Calculated properties

| Crystal | Space group | Theory | Result | measured |
|---|---|---|---|---|
| Ni5Zn7 | Pmmm | r²SCAN | density 8.72 g/cm³; energy above competing phases 33 meV/atom; cohesive energy 3.00 eV/atom; states at Fermi level 0.49 per eV per atom | - |
| NaSbO2 | P21 | r²SCAN | density 4.65 g/cm³; energy above competing phases 32 meV/atom | - |
| orthorhombic ScRhH$_3$ | Pnma, #62 | r²SCAN | density 5.82 g/cm³; energy above competing phases 75 meV/atom; cohesive energy 3.85 eV/atom; states at Fermi level 0.08 per eV per atom | - |
| hexagonal Tl$_3$SbO$_4$ | P6$_3$, #173 | r²SCAN | density 6.79 g/cm³; energy above competing phases 101 meV/atom; cohesive energy 3.57 eV/atom | - |
| NH4NaI2 | P-42m | r2SCAN+rVV10 | density 3.44 g/cm³; energy above competing phases 49 meV/atom; cohesive energy 2.97 eV/atom | - |
| Hf3P2 | P-3m1 | r²SCAN | density 10.35 g/cm³; energy above competing phases 253 meV/atom; cohesive energy 6.23 eV/atom; states at Fermi level 0.69 per eV per atom | Hf3P2 (Pnma): density = 11.1 g/cm³ (X-ray) |
| orthorhombic MgTi$_5$Sb$_2$O$_{16}$ | Cmmm, #65 | r²SCAN | density 4.92 g/cm³; energy above competing phases 21 meV/atom | - |
| Rb2(N3)Cl | C2/m | r2SCAN+rVV10 | density 2.66 g/cm³; cohesive energy 3.78 eV/atom | - |
| rhombohedral Na$_3$TlF$_6$ | R3, #146 | r2SCAN+rVV10 | density 4.59 g/cm³; energy above competing phases 15 meV/atom; cohesive energy 3.74 eV/atom | - |
| orthorhombic NaLiNiH$_5$ | Pmmm, #47 | r²SCAN | density 2.14 g/cm³; energy above competing phases 26 meV/atom; cohesive energy 2.64 eV/atom; states at Fermi level 0.08 per eV per atom | - |
| tetragonal TaH | P4/nmm, #129 | r²SCAN | density 14.78 g/cm³; energy above competing phases 19 meV/atom; states at Fermi level 0.14 per eV per atom | TaH (phase not stated): density = 15.1 g/cm³ (298 K) |
| TlAs | F-43m | r²SCAN | density 7.54 g/cm³; cohesive energy 2.42 eV/atom; states at Fermi level 0.017 per eV per atom | - |
| rhombohedral KRa$_3$F$_6$ | R$\bar{3}$m, #166 | rev-vdW-DF2 | density 5.40 g/cm³; energy above competing phases 40 meV/atom; states at Fermi level 0.09 per eV per atom | - |
| tetragonal Mg$_2$RhIn$_2$ | I4/mmm, #139 | r²SCAN | density 6.27 g/cm³; energy above competing phases 93 meV/atom; cohesive energy 3.01 eV/atom; states at Fermi level 0.36 per eV per atom | - |
| Na2CuSbCl6 | R3 | r2SCAN+rVV10 | density 2.98 g/cm³; energy above competing phases 40 meV/atom; cohesive energy 3.09 eV/atom | - |
| rhombohedral GeCl$_2$ | R$\bar{3}$, #148 | r2SCAN+rVV10 | density 2.86 g/cm³; cohesive energy 3.13 eV/atom | - |